Computed values

Q: What does r2SCAN + dilute-defect thermodynamics with r2SCAN vibrations give for a Si-site vacancy in moly disilicide (No. 139) (remark: this method missed its lab check on diffusion in compounds; may not be converged with the cell's size)?
A: The log₁₀ of the thermal-equilibrium defect concentration per lattice site at 400 °C at exact stoichiometry is -17.0, the log₁₀ of the thermal-equilibrium defect concentration per lattice site at 400 °C for an 0.2 at.% Mo excess is -6.1 and the log₁₀ of the thermal-equilibrium defect concentration per lattice site at 400 °C for an 0.2 at.% Si excess is -24.3.